formula; method; magnetic moment per atom [μB per atom]
B20 CoSi; OFR2; 0.00